{"formula": "atomic F adsorbed on bare Rh(111)", "case": "coverage 1.01 per nm²", "xc": "r²SCAN+rVV10", "shortest bond from adsorbate F to surface Rh [Å]": 2.21}